DFT results

[unimolecular rate theory on PBE0-D3(BJ)] gaseous cyclo[CHCHCHCHCHCHCHCH], 10 Pa in a N2 background of 100 Pa (remark: the same calculation in ωB97M-V missed its lab check on main-group rates; faster routes may be missing): decadic logarithm of the maximum total rate coefficient for single-step unimolecular decomposition in s⁻¹ at 100 °C = -35.8, decadic logarithm of the maximum total rate coefficient for single-step unimolecular decomposition in s⁻¹ at 200 °C = -24.5, decadic logarithm of the maximum total rate coefficient for single-step unimolecular decomposition in s⁻¹ at 300 °C = -17.2, decadic logarithm of the maximum total rate coefficient for single-step unimolecular decomposition in s⁻¹ at 400 °C = -12.0, lower bound on the temperature at which the total one-step unimolecular decomposition rate reaches 0.01 s⁻¹ = 735 °C
[r2SCAN] Mn at the Σ3 symmetric tilt boundary with (112) boundary plane and [1-10] tilt axis in fcc Ir, optimal segregation site, A = 0.72 nm² per solute atom: distance between the manganese solute and its closest iridium neighbor = 2.67 Å, q_Bader of the Mn solute = 1.00 e, Hirshfeld magnetic moment of the manganese solute = 3.45 μ_B, Voronoi volume VV of solute Mn = 14.1 Å³
[r²SCAN+rVV10//rev-vdW-DF2] CCCHO on Mo(111) (remark: the same calculation in rev-vdW-DF2 missed its lab check): ΔEf (vs. CH4(g), H2O(g), H2(g)) = 2.47 eV
[r²SCAN-D4//ωB97X-D3(BJ)] gaseous RuO2(OH)2, name: dihydroxodioxoruthenium (remark: not checked against measurements; the double hybrid and the other functionals disagree): ionisation energy (vertical) = 9.94 eV
[r2SCAN] an O vacancy holding one H in amorphous In-Ga-Zn oxide (In:Ga:Zn = 3:1:2), charge 0, with H bonded to Ga at 1.65 Å, In at 2.38 Å, and 2.71 Å from the nearest O (remark: a learned potential made the glass): QTAIM charge of H = -0.46 e
[rev-vdW-DF2 on r²SCAN+rVV10 geometries] one tantalum atom on a suspended hexagonal BN single layer with one nitrogen monovacancy (remark: not checked against measurements; a trap on the path costs more to leave; from below, a trap on the path costs more to leave; leaving the opening costs more): through-layer migration barrier for an atom landing on the upper face, relative to its landing site = 2.20 eV, through-layer migration barrier for an atom landing on the lower face, relative to its landing site = 2.21 eV
[RPBE] cubic Si (silicon) (Fd-3m, No. 227), stretched equally in all directions within (111), thickness unconstrained (remark: not checked against measurements): theoretical biaxial strength at the first true-stress peak = 16.0 GPa, nominal equibiaxial strain at the stress maximum = 18 %
[r2SCAN] amorphous indium gallium zinc oxide with an atomic ratio of In:Ga:Zn = 3:2:1, Ga atom (bonded to 5 O; 3.30 Å from the defect) at interstitial H (charge +1; as a hydroxyl; nearest metals In at 2.4 Å, In at 2.6 Å, Ga at 2.6 Å, Ga at 2.6 Å and Zn at 2.7 Å) (remark: such values missed their lab check; a learned potential made the glass): ⁷¹Ga C_Q = -13.4 MHz, asymmetry parameter of the nuclear quadrupole interaction = 0.60
[LAK + Landauer transport] tantalum at the Σ5 [001](210) symmetrical tilt grain boundary in fcc copper, replacing Cu, 7.0 solute atoms per nm² (remark: the same calculation in r2SCAN missed its lab check on pure metals' clean boundaries; may not be converged): segregation-induced change in GB specific resistance = 0.83 fΩ m², RA product = 0.975 fΩ m², R̄ = 53.0 %, areal Landauer conductance = 0.5433 ×10¹⁵ S/m²
[PBEsol] anatase polymorph of TiO2 with 1 Al and 1 P incorporated substitutionally at Ti sites for every 16 formula units, lowest-energy configuration found, zero stress, space group P1, axes of the ideal anatase cell with a ≤ b (remark: not checked against measurements; the cell is polar, so this may be a frozen ferroelectric's response; includes local shifts around the defects): P_ion (formal charges) = 9.1 μC/cm²
[a mean-field microkinetic model on RPBE//rev-vdW-DF2 (worse than guessing on published processes)] thermal ALD of RuAl on Al-terminated RuAl(100) from Ru(acac)2(CO)2, then Al(C2H5)3, doses: 10 Pa for 2 s then 100 Pa for 10 s, with 5 s purges, acac: acetylacetonate (remark: this model missed its lab check; the model has no sink for the precursor's carbon, so any that stays limits growth; no growth of RuAl, with solid C favoured; that may be false, as this functional puts deposition too far uphill): net GPC (Al, 100 °C) = 0.00 atoms/nm², net GPC (Ru, 100 °C) = 0.00 atoms/nm², net GPC (Al, 200 °C) = 0.00 atoms/nm², net GPC (Ru, 200 °C) = 0.00 atoms/nm²
[r²SCAN+rVV10] wurtzite ZnO(0001) capacitor with short-circuited Rh(111) electrodes, single-domain film of 8 cation layers, abrupt interfaces, fcc-Rh coherently strained to the film (remark: the same calculation in HSE06 missed its lab check; carriers spilled into the film in r2SCAN+rVV10, so barriers and fields reflect a pinned band edge, not the interface): electron Schottky barrier height with polarization pointing away from the interface = -0.36 eV, n-type SBH (polarization into the interface) = 0.34 eV, hole Schottky barrier height with polarization pointing away from the interface = 1.54 eV, EF − EV at the interface that the polarisation points towards = 0.84 eV